Calculated properties

With mBEEF, we obtain for neutral Ti_i in monoclinic Ti4CuSi4 [C2/m] (27-atom cell, from the pure elements) (remark: doubtful: it includes the strain energy of another functional's geometry) an energy of formation of 2.8 eV.
With SevenNet-0 (machine-learned potential), we obtain for neutral Ga_As (site 2 of 2) in monoclinic Ga3Al3P4As2 [Cm] (36-atom cell, from the pure elements) an energy of formation of 1.6 eV.
With rev-vdW-DF2, we obtain for a neutral Al-on-Ru antisite (site 2 of 3) in Ti2Ru3Ir3Al4 [Imm2] (24-atom cell, from the pure elements) (remark: doubtful: it includes the strain energy of another functional's geometry) an energy of formation of 1.5 eV.
With DFT-PBEsol, we obtain for neutral V_Nb (site 3 of 5) in monoclinic TaNb5As2P4 [Cm] (36-atom cell, from the pure elements) an energy of formation of 4.9 eV.
With DFT-r2SCAN, we obtain for neutral V_Gd in cubic GdCu4In [F-43m] (24-atom cell, from the pure elements) an energy of formation of 2.5 eV.
Calculations on neutral V_Ti (site 2 of 3) in monoclinic Ti5Se8 [C2/m] (26-atom cell, Se-rich) with rev-vdW-DF2 (remark: doubtful: it includes the strain energy of another functional's geometry) yield an energy of formation of 0.1 eV.
Calculations on neutral Ge_Si (site 3 of 6) in monoclinic Si8CGe7 [Cm] (32-atom cell, from the pure elements) with DFT-PBEsol yield an energy of formation of 0.1 eV.
Calculations on a neutral S-on-Si antisite in Ba2SiS4 [P21/m] (28-atom cell, from the pure elements) with DFT-HSE06 (remark: doubtful: it includes the strain energy of another functional's geometry) yield an energy of formation of 4.7 eV.
With PET-OMat-S (machine-learned potential), we obtain for neutral V_Ni in tetragonal MnFe2Ni [I4/mmm] (36-atom cell, from the pure elements) an energy of formation of 2.0 eV.
With MACE-MPA-0 (machine-learned potential), we obtain for neutral Si_B in tetragonal YFe2BSi [I4mm] (25-atom cell, from the pure elements) an energy of formation of -0.7 eV.
Calculations on neutral Ni_As (4-fold site) in tetragonal Y2Ni4GeAs3 [P-4m2] (30-atom cell, from the pure elements) with PET-OMat-S (machine-learned potential) yield an energy of formation of 0.4 eV.
Calculations on a neutral Ni vacancy (8-fold site) in Sc2Ni3Sn2 [R3m] (28-atom cell, from the pure elements) with MACE-MPA-0 (machine-learned potential) (remark: doubtful: a label or description may not fit the structure that was computed) yield an energy of formation of 1.0 eV.
Calculations on a neutral Sc-on-Ge antisite in Sc3Fe4Ge2Si2 [Immm] (33-atom cell, from the pure elements) with DFT-HSE06 (remark: not the ground state; doubtful: it includes the strain energy of another functional's geometry) yield an energy of formation of 2.9 eV.
With r2SCAN+D4, we obtain for neutral V_Sr in rhombohedral SrCaSSe [R3m] (28-atom cell, from the pure elements) an energy of formation of 7.6 eV.
With SevenNet-l3i5 (machine-learned potential), we obtain for neutral Sb_Pd (site 2 of 3) in orthorhombic Pd5Cu2Sb [Fmmm] (32-atom cell, from the pure elements) an energy of formation of 0.7 eV.
With HSE06+D3(BJ), we obtain for neutral F_i in Ti2CF2 MXene (35-atom cell, from the pure elements) (remark: doubtful: it includes the strain energy of another functional's geometry) an energy of formation of -2.4 eV.
With BLYP, we obtain for neutral V_Co in rhombohedral AuCoO2 [R-3m] (28-atom cell, from the pure elements) (remark: doubtful: it includes the strain energy of another functional's geometry) an energy of formation of 2.9 eV.
Calculations on neutral As_Co in orthorhombic Sc5Co2As [Fmmm] (32-atom cell, from the pure elements) with DFT-HSE06 (remark: doubtful: it includes the strain energy of another functional's geometry) yield an energy of formation of -3.7 eV.
With DFT-HSE06, we obtain for neutral V_Al (site 2 of 5) in monoclinic InAl7N8 [Cm] (32-atom cell, from the pure elements) an energy of formation of 9.3 eV.
With DFT (LDA), we obtain for neutral Bi_i in trigonal Ti6Bi2N [P-3m1] (27-atom cell, from the pure elements) (remark: doubtful: it includes the strain energy of another functional's geometry) an energy of formation of 3.3 eV.
Calculations on neutral V_Sn (8-fold site) in monoclinic In5Ga2Sn4 [C2/m] (33-atom cell, from the pure elements) with DFT-PBEsol yield an energy of formation of 0.4 eV.
Calculations on neutral Zr_Mo in rhombohedral Ti2Zr2MoC5 [R3m] (40-atom cell, from the pure elements) with DFT-HSE06 (remark: doubtful: it includes the strain energy of another functional's geometry) yield an energy of formation of -1.9 eV.
Calculations on a neutral Al vacancy in AgCuAl6 [Fm-3m] (32-atom cell, from the pure elements) with DFT-PBEsol (remark: doubtful) yield an energy of formation of 0.4 eV.
With HSE06+D3(BJ), we obtain for a neutral Se-on-Al antisite in InAlSe3 [Cmc21] (30-atom cell, from the pure elements) (remark: doubtful: it includes the strain energy of another functional's geometry) an energy of formation of 3.7 eV.
With rVV10, we obtain for a neutral Se vacancy (next to 2 Co and 2 Ti) in TiCo2Se3 [P21/m] (24-atom cell, from the pure elements) an energy of formation of 3.2 eV.
Calculations on neutral V_P (next to 3 Al and 1 Ga) in monoclinic In2GaAl3P6 [Pm] (24-atom cell, from the pure elements) with MACE-MPA-0 (machine-learned potential) yield an energy of formation of 3.5 eV.
With MACE-MPA-0+D3(BJ) (machine-learned potential), we obtain for neutral V_O (site 6 of 8) in monoclinic Mg2CdZnO4 [Pm] (64-atom cell, from the pure elements) an energy of formation of 5.0 eV.
Calculations on neutral V_Bi (site 2 of 2) in tetragonal CsRbMg2Bi2 [P4mm] (48-atom cell, from the pure elements) with MACE-MPA-0 (machine-learned potential) yield an energy of formation of 2.3 eV.
With r2SCAN+rVV10, we obtain for a neutral Ru-on-Pt antisite in Ru2CoPtAl4 [Cmmm] (32-atom cell, from the pure elements) an energy of formation of 1.0 eV.
With DFT-PBEsol, we obtain for neutral O_i in orthorhombic SrMgInAl2 [Imm2] (25-atom cell, from the pure elements) an energy of formation of -3.9 eV.
Calculations on a neutral Te vacancy (next to 6 In) in In2Ga2STe3 [R3m] (32-atom cell, from the pure elements) with TM (remark: doubtful: it includes the strain energy of another functional's geometry) yield an energy of formation of 1.7 eV.
With AM05, we obtain for a neutral Cu vacancy in SrCaCu2P2 [P-3m1] (24-atom cell, from the pure elements) (remark: doubtful: it includes the strain energy of another functional's geometry) an energy of formation of 0.7 eV.